According to r²SCAN, an O atom (bonded to 4 Zn; 2.85 Å from the defect) at an O vacancy (charge 0; the missing O was bonded to 2 In and 2 Zn; nearest metals Zn at 1.7 Å, In at 1.9 Å, In at 2.1 Å, Zn at 2.6 Å and Zn at 3.2 Å) in amorphous InGaZnO₄ generated with a cooling rate of 270 K/ps (remark: not checked against measurements; a learned potential made the glass; with the core hole its sign may differ) has a ΔEB(O 1s, initial state) with respect to the pristine-film O average of 0.12 eV and an initial-state contribution to the O 1s binding energy shift, referenced to the same atom with no defect present of 0.19 eV. At the r²SCAN level, an O atom (bonded to 2 In and 1 Ga; 3.27 Å from the defect) at interstitial H (charge -1; as a hydroxyl; nearest metals Ga at 2.4 Å, Zn at 2.5 Å, In at 2.6 Å, Zn at 2.7 Å and Ga at 3.1 Å) in amorphous In-Ga-Zn oxide (In:Ga:Zn = 2:1:1) (remark: not checked against measurements; a learned potential made the glass; metals trap two of the electrons, and in HSE06 such forms are almost never as stable as charge +1; includes a lasting rearrangement of the glass; without the cell's charged background, about 0.2 eV higher per unit of positive charge; with the core hole its sign may differ) shows a ΔEB(O 1s, initial state) with respect to the pristine-film O average of -0.18 eV and an initial-state contribution to the O 1s binding energy shift, referenced to the same atom with no defect present of 0.01 eV.